Relaxed structures from a DFT study of a free-standing 0.96 nm diameter [100] nanowire of OsAl (Pm-3m); 16 atoms per repeat

They can include metastable forms, forms that only their symmetry keeps from distorting, and reference structures, such as a clean host or a free molecule. Many lattices were held, and may come from another functional.

A wire (8 Al and 8 Os atoms), relaxed in PBEsol:
16
Lattice="2.9976 0 0 0 20 0 0 -10 17.3205" pbc="T F F"
Al 0 5 4.613
Os 1.499 3.474 5.975
Os 1.499 6.526 5.975
Al 0 1.609 6.716
Al 0 8.391 6.716
Al 0 5 7.356
Os 1.499 0.796 8.66
Os 1.499 3.105 8.66
Os 1.499 6.895 8.66
Os 1.499 9.204 8.66
Al 0 5 9.964
Al 0 1.609 10.604
Al 0 8.391 10.604
Os 1.499 3.474 11.345
Os 1.499 6.526 11.345
Al 0 5 12.707

A wire (8 Al and 8 Os atoms), relaxed in r2SCAN:
16
Lattice="2.9976 0 0 0 20 0 0 -10 17.3205" pbc="T F F"
Al 0 5 4.609
Os 1.499 3.461 5.936
Os 1.499 6.539 5.936
Al 0 1.613 6.692
Al 0 8.387 6.692
Al 0 5 7.325
Os 1.499 0.846 8.66
Os 1.499 3.13 8.66
Os 1.499 6.87 8.66
Os 1.499 9.154 8.66
Al 0 5 9.996
Al 0 1.613 10.629
Al 0 8.387 10.629
Os 1.499 3.46 11.384
Os 1.499 6.54 11.385
Al 0 5 12.712
